Simulation summary

Calculations on IrNi4 (I4/m, no. 87) with PET-OMat-S (machine-learned potential) yield a lowest optical phonon frequency at Γ (imaginary shown as negative) of 164.0 cm⁻¹.

Calculations on Mg2Ti4CN (P-3m1, no. 164) with GGA-PBEsol yield a lowest optical phonon frequency at Γ (imaginary shown as negative) of 54.48 cm⁻¹.

Calculations on HfNb2N (P4/nmm, no. 129) with GGA-PBEsol yield a lowest optical phonon frequency at Γ (imaginary shown as negative) of 71.15 cm⁻¹.

With GGA-PBEsol, we obtain for MgZrPdCu (F-43m, no. 216) a lowest optical phonon frequency at Γ (imaginary shown as negative) of 92.18 cm⁻¹.